Computed values

Experimentally, ZnF2 (P42/mnm) has a shear modulus of 39.4 GPa and a bulk modulus of 105 GPa. Experimentally, ZnF2 (rutile, P42/mnm) has a Poisson's ratio of 0.334 (296 K, Hill average from single-crystal elastic constants, ultrasonic pulse). Experimentally, ZnF2 (tetragonal, P42/mnm) has a density of 4.9 g/cm³. When ZnF2 (Pa-3) is calculated with DFT-r2SCAN, the G-modulus is 48.8 GPa, the Young's modulus is 130 GPa, the Poisson's ratio (μ) is 0.34, the D_calc is 5.44 g/cm³, the bulk modulus of elasticity is 132 GPa and the universal anisotropy factor A_U is 0.02. We ran r2SCAN+rVV10 on Sr₂AlGeP (P2₁/m) and found that its G-modulus is 23.6 GPa, its Young's modulus is 58.9 GPa, its Poisson's ratio (μ) is 0.25, its D_calc is 3.58 g/cm³, its bulk modulus of elasticity is 37.9 GPa and its universal anisotropy factor A_U is 0.54.